| formula | space group | system | experiment | functional | surface formation energy [J/m²] |
|---|---|---|---|---|---|
| Cu₂ZrGa intermetallic | Fm3̄m, no. 225 | (110) surface plane | - | GGA-PBE | 1.39 |
| Hf₂Au intermetallic | I4/mmm, no. 139 | (001) surface plane | - | r2SCAN meta-GGA | 1.60 |
| CsLaRu4P4 | P4/mmm | (001) surface, another cut | - | GGA-PBE | 0.49 |
| α-Ti | P63/mmc | (0001) surface | Ti (P63/mmc): mean surface energy 1.7 J/m² | r2SCAN meta-GGA | 2.20 |